Calculated properties

Calculations on the reaction Cl* → Cl(g) (desorption of a radical) at a surface Si atom at a step's edge on otherwise H-covered 4H-SiC(000-1) with bilayer steps (a neighbouring Si bears H, 2.62 nm² cell) with r2SCAN+rVV10 yield a length of the Si-Cl bond before it breaks of 2.12 Å.